DFT results

MgTi2Ir (Fm-3m) (on the lattice of MgSc2Ir) was studied in AM05+SOC, where its density of states within about 0.2 eV of the Fermi level equals 1.305 states/eV per atom and its mean Fermi velocity equals 1.686 10⁵ m/s.